- rhombohedral ordered Hg0.5Cd0.5S (space group R3m, No. 160): r2SCAN+rVV10 Hg-projected ⟨ω_ph⟩ 56 1/cm, Cd-projected ⟨ω_ph⟩ 98 1/cm, S-projected ⟨ω_ph⟩ 243 1/cm
- HP-clinoenstatite magnesium metasilicate: r2SCAN Mg-projected ⟨ω_ph⟩ 324 1/cm, Si-projected ⟨ω_ph⟩ 589 1/cm, O-projected ⟨ω_ph⟩ 530 1/cm
- monoclinic SrB2S4 (space group P21/c, No. 14): r2SCAN Sr-projected ⟨ω_ph⟩ 98 1/cm, B-projected ⟨ω_ph⟩ 599 1/cm, S-projected ⟨ω_ph⟩ 284 1/cm
- Cs2MnTiSe4 (space group Fddd): r2SCAN+rVV10 Cs-projected ⟨ω_ph⟩ 51 1/cm, Mn-projected ⟨ω_ph⟩ 175 1/cm, Ti-projected ⟨ω_ph⟩ 280 1/cm, Se-projected ⟨ω_ph⟩ 123 1/cm
- Ba2SrS3 (space group P-3m1): r2SCAN+rVV10 Ba-projected ⟨ω_ph⟩ 92 1/cm, Sr-projected ⟨ω_ph⟩ 114 1/cm, S-projected ⟨ω_ph⟩ 185 1/cm
- monoclinic Ag2CdSnTe3S (space group Cm, No. 8): r2SCAN+rVV10 Ag-projected ⟨ω_ph⟩ 76 1/cm, Cd-projected ⟨ω_ph⟩ 90 1/cm, Sn-projected ⟨ω_ph⟩ 130 1/cm, Te-projected ⟨ω_ph⟩ 106 1/cm, S-projected ⟨ω_ph⟩ 239 1/cm
- colquiriite-type lithium strontium hexafluoroaluminate: r2SCAN Li-projected ⟨ω_ph⟩ 370 1/cm, Sr-projected ⟨ω_ph⟩ 137 1/cm, Al-projected ⟨ω_ph⟩ 463 1/cm, F-projected ⟨ω_ph⟩ 306 1/cm
- orthorhombic BaMgMnS3 (space group Cmcm, No. 63): r2SCAN Ba-projected ⟨ω_ph⟩ 81 1/cm, Mg-projected ⟨ω_ph⟩ 196 1/cm, Mn-projected ⟨ω_ph⟩ 182 1/cm, S-projected ⟨ω_ph⟩ 215 1/cm
- orthorhombic Hg3Te2S (space group Cmc21, No. 36): r2SCAN+rVV10 Hg-projected ⟨ω_ph⟩ 56 1/cm, Te-projected ⟨ω_ph⟩ 109 1/cm, S-projected ⟨ω_ph⟩ 232 1/cm
- orthorhombic Rb5(HF2)F4·2H2O (space group Pccn, No. 56): r2SCAN Rb-projected ⟨ω_ph⟩ 82 1/cm, O-projected ⟨ω_ph⟩ 348 1/cm, H-projected ⟨ω_ph⟩ 1620 1/cm, F-projected ⟨ω_ph⟩ 196 1/cm
- orthorhombic KCuHfS3 (space group Cmcm, No. 63): r2SCAN K-projected ⟨ω_ph⟩ 109 1/cm, Cu-projected ⟨ω_ph⟩ 131 1/cm, Hf-projected ⟨ω_ph⟩ 105 1/cm, S-projected ⟨ω_ph⟩ 254 1/cm
- rhombohedral BiCuP2Se6 (space group R-3, No. 148): r2SCAN+rVV10 Bi-projected ⟨ω_ph⟩ 75 1/cm, Cu-projected ⟨ω_ph⟩ 116 1/cm, P-projected ⟨ω_ph⟩ 362 1/cm, Se-projected ⟨ω_ph⟩ 136 1/cm
- monoclinic CuScSeS (space group C2/m, No. 12): r2SCAN Cu-projected ⟨ω_ph⟩ 118 1/cm, Sc-projected ⟨ω_ph⟩ 200 1/cm, Se-projected ⟨ω_ph⟩ 153 1/cm, S-projected ⟨ω_ph⟩ 257 1/cm
- Y2Ge2O7 (space group P43212): r2SCAN Y-projected ⟨ω_ph⟩ 193 1/cm, Ge-projected ⟨ω_ph⟩ 302 1/cm, O-projected ⟨ω_ph⟩ 453 1/cm
- 4H-aluminium nitride: r2SCAN Al-projected ⟨ω_ph⟩ 438 1/cm, N-projected ⟨ω_ph⟩ 626 1/cm
- benitoite-type TlGe3TaO9: r2SCAN Tl-projected ⟨ω_ph⟩ 35 1/cm, Ge-projected ⟨ω_ph⟩ 303 1/cm, Ta-projected ⟨ω_ph⟩ 177 1/cm, O-projected ⟨ω_ph⟩ 467 1/cm
- rhombohedral AuRhS2 (space group R-3m, No. 166): r2SCAN Au-projected ⟨ω_ph⟩ 74 1/cm, Rh-projected ⟨ω_ph⟩ 207 1/cm, S-projected ⟨ω_ph⟩ 337 1/cm
- WFeB (space group Pnma): r2SCAN W-projected ⟨ω_ph⟩ 151 1/cm, Fe-projected ⟨ω_ph⟩ 267 1/cm, B-projected ⟨ω_ph⟩ 530 1/cm
- triclinic KAlH4P4O14 (space group P-1, No. 2): r2SCAN+rVV10 K-projected ⟨ω_ph⟩ 127 1/cm, Al-projected ⟨ω_ph⟩ 418 1/cm, H-projected ⟨ω_ph⟩ 1561 1/cm, P-projected ⟨ω_ph⟩ 647 1/cm, O-projected ⟨ω_ph⟩ 537 1/cm
- CuInGeS4 (space group I-4): r2SCAN Cu-projected ⟨ω_ph⟩ 113 1/cm, In-projected ⟨ω_ph⟩ 123 1/cm, Ge-projected ⟨ω_ph⟩ 207 1/cm, S-projected ⟨ω_ph⟩ 258 1/cm
- orthorhombic BiN2F5 (space group Immm, No. 71): r2SCAN+rVV10 Bi-projected ⟨ω_ph⟩ 146 1/cm, N-projected ⟨ω_ph⟩ 486 1/cm, F-projected ⟨ω_ph⟩ 275 1/cm
- monoclinic Li2CoGeS4 (space group Pc, No. 7): r2SCAN Li-projected ⟨ω_ph⟩ 326 1/cm, Co-projected ⟨ω_ph⟩ 180 1/cm, Ge-projected ⟨ω_ph⟩ 208 1/cm, S-projected ⟨ω_ph⟩ 246 1/cm
- rhombohedral ordered W0.5Mo0.5F3 (space group R-3, No. 148): r2SCAN+U W-projected ⟨ω_ph⟩ 160 1/cm, Mo-projected ⟨ω_ph⟩ 233 1/cm, F-projected ⟨ω_ph⟩ 305 1/cm
- YSF (space group R-3m): r2SCAN Y-projected ⟨ω_ph⟩ 158 1/cm, S-projected ⟨ω_ph⟩ 234 1/cm, F-projected ⟨ω_ph⟩ 283 1/cm
- orthorhombic KV2SbO8 (space group Pnma, No. 62): r2SCAN K-projected ⟨ω_ph⟩ 99 1/cm, V-projected ⟨ω_ph⟩ 421 1/cm, Sb-projected ⟨ω_ph⟩ 234 1/cm, O-projected ⟨ω_ph⟩ 439 1/cm
- hexagonal Cs6K3GaSb4 (space group P63/mmc, No. 194): r2SCAN+rVV10 Cs-projected ⟨ω_ph⟩ 50 1/cm, K-projected ⟨ω_ph⟩ 104 1/cm, Ga-projected ⟨ω_ph⟩ 138 1/cm, Sb-projected ⟨ω_ph⟩ 78 1/cm
- triclinic Fe2InSnO6 (space group P1, No. 1): r2SCAN+U Fe-projected ⟨ω_ph⟩ 227 1/cm, In-projected ⟨ω_ph⟩ 170 1/cm, Sn-projected ⟨ω_ph⟩ 204 1/cm, O-projected ⟨ω_ph⟩ 431 1/cm
- monoclinic Ge3F8 (space group P21/c, No. 14): r2SCAN+rVV10 Ge-projected ⟨ω_ph⟩ 206 1/cm, F-projected ⟨ω_ph⟩ 305 1/cm
- trigonal CaGeWO6 (space group P-31c, No. 163): r2SCAN Ca-projected ⟨ω_ph⟩ 195 1/cm, Ge-projected ⟨ω_ph⟩ 267 1/cm, W-projected ⟨ω_ph⟩ 177 1/cm, O-projected ⟨ω_ph⟩ 475 1/cm
- dehydrated K-natrolite (K2Al2Si3O10): r2SCAN K-projected ⟨ω_ph⟩ 91 1/cm, Al-projected ⟨ω_ph⟩ 485 1/cm, Si-projected ⟨ω_ph⟩ 601 1/cm, O-projected ⟨ω_ph⟩ 512 1/cm
- orthorhombic argentic fluoride (space group Pbcn, No. 60): r2SCAN+rVV10 Ag-projected ⟨ω_ph⟩ 143 1/cm, F-projected ⟨ω_ph⟩ 260 1/cm
- rhombohedral NiCr2GeO6 (space group R3, No. 146): r2SCAN+U Ni-projected ⟨ω_ph⟩ 229 1/cm, Cr-projected ⟨ω_ph⟩ 326 1/cm, Ge-projected ⟨ω_ph⟩ 278 1/cm, O-projected ⟨ω_ph⟩ 500 1/cm